Within HSE06, a (11-20)-oriented surface of As2GaIn2P in P3m1, #156 (slab thickness = 4.2 Å) is found to have a computed smallest direct gap of 2.462 eV. O4SiTi in Cmmm, #65 was studied in PBEsol, where its formation enthalpy equals -2.86 eV per atom. ordered Cd0.5Zn0.5O in Pmmm, #47 was studied in PBEsol, where its V/N equals 11.4 Å3/atom. As measured, AlN (P63mc) has an ionisation energy of 9.5 eV (air-exposed epitaxial film, unchanged after sputter and anneal, synchrotron ARUPS). Within PBEsol, a (10-10)-oriented surface of w-AlN (slab thickness = 8.1 Å) is found to have an ionization energy of 5.68 eV. A (110)-oriented surface of ordered Hf0.5Ti0.5O2 in I41md, #109 (slab thickness = 4.7 Å) was studied in PBEsol+U, where its ionization energy equals 7.84 eV. Within LDA, a (110)-oriented surface of L10 CoNi (slab thickness = 10.3 Å) (remark: doubtful: it includes the strain energy of another functional's geometry) is found to have a specific surface energy of 3.06 J m-2. Within PBEsol, the As(O) defect in anatase-type O2Sn in I41/amd, #141 (1 out of 20) is found to have a unit-cell parameter c of 10.26 Å, a ⟨d⟩ from the doped site to its 3 NNs of 2.527 Å and a relative change in volume per atom of 4.495 %. The (100) surface of SnSi2 in I-4m2 (4.1 Å film, hydrogen-capped) was studied in PBE0@PBE, where its computed smallest direct gap equals 2.780 eV. The Hf(Zr) defect in ordered Zr0.5Ti0.5S1.5Se0.5 in P3m1, #156 (1 out of 4) was studied in r2SCAN+rVV10, where its computed largest eigenvalue gap in the neighborhood of the Fermi level equals 0.242 eV and its computed highest occupied to lowest unoccupied eigenvalue gap equals 0.242 eV. Within PBEsol, the (11-20) surface of hexagonal-diamond Ge in P63/mmc (6.0 Å film, hydrogen-capped) is found to have an E_vac − E_CBM of 3.06 eV. As measured, NNaO2 (Imm2) has an optical gap of 3.14 eV (293 K). ferroelectric NNaO2 was studied in HSE06@PBE, where its computed smallest direct gap equals 4.534 eV. Within HSEsol, As2BaLi2MgO8 in P-3, #147 is found to have a computed bandgap energy of 5.68 eV.